Computed values

the reaction Mo((CH3)3CN)2Cl2(g) → Mo(s) + 2 CH3C(CH2)CH3(g) + N2(g) + 2 HCl(g) by ωB97M-V with measured sublimation enthalpies (remark: this method missed its lab check) -> ΔH(298 K) of reaction 0.80 eV
RhH(CO)₄(g) + 2 O₂(g) → Rh(s) + 4 CO₂(g) + (1/2) H₂(g) by ωB97M(2) with measured sublimation enthalpies (remark: the same calculation in ωB97M-V missed its lab check) -> ΔH(298 K) of reaction -10.26 eV
reaction RuOF4(g) + 2 NH3(g) → Ru(s) + N2(g) + H2O(g) + 4 HF(g) by ωB97M-V with measured sublimation enthalpies (remark: this method missed its lab check) -> ΔH(298 K) of reaction -5.41 eV